Formula & Space group & Case & Method & Remark & Result \\
\hline
diamond cubic Si & Fd-3m & Ge on Si's site next to a vacancy of Si, charge -1, spin 3/2, about C3v symmetry, nucleus: Ge with 3 Si at 2.44 Å, part of the defect, 3.43 Å from the atom with the most spin & HSE06 & the ground state is unsure & net spin on the atom (in its Voronoi cell) 0.302 electrons; net s spin on the atom (in its PAW sphere) 0.077 electrons; net p spin on the atom (in its PAW sphere) 0.106 electrons; net d spin on the atom (in its PAW sphere) 0.005 electrons \\
monoclinic hafnium dioxide & - & fluorine in an interstitial position complexed with hydrogen in an interstitial position, charge +1, spin 1/2, about C1 symmetry, nucleus: Hf with 7 O at 2.05 to 2.24 Å, 3.06 Å from the atom with the most spin & DD-PBE0 on HSE06 geometries & - & net spin on the atom (in its Voronoi cell) -0.006 electrons \\
β-Si3N4 & P63/m & Ti on Si's site next to interstitial H, charge -2, spin 1/2, about Cs symmetry, nucleus: Ti with 1 H at 1.78 Å and 4 N at 1.93 to 2.07 Å, part of the defect and with the most spin & PBEsol on HSE06 geometries & - & net spin on the atom (in its Voronoi cell) 0.725 electrons \\
alpha-quartz SiO2 & P3221 & F on O's site next to a vacancy of Si, charge 0, spin 1/2, about C1 symmetry, nucleus: Si with 4 O at 1.61 to 1.62 Å, 3.29 Å from the atom with the most spin & HSE06 & - & net spin on the atom (in its Voronoi cell) 0.000 electrons \\
3C-SiC & F-43m & O on C's site next to a vacancy of Si, 3C polytype, charge +1, spin 3/2, about C3v symmetry, nucleus: Si with 4 C at 1.88 to 1.89 Å, 4.6 Å from the atom with the most spin, mean of 3 alike & r²SCAN on HSE06 geometries & a state with opposed spins is lower; not HSE06's ground state & net spin on the atom (in its Voronoi cell) 0.007 electrons \\
wurtzite aluminium nitride & #186 & carbon on the nitrogen site complexed with the nitrogen vacancy, charge +1, spin 1/2, about Cs symmetry, nucleus: Al with 4 N at 1.87 to 1.91 Å, 2.98 Å from the atom with the most spin, mean of 2 alike & HSE06 & - & net spin on the atom (in its Voronoi cell) 0.003 electrons; net s spin on the atom (in its PAW sphere) 0.001 electrons; net p spin on the atom (in its PAW sphere) 0.001 electrons \\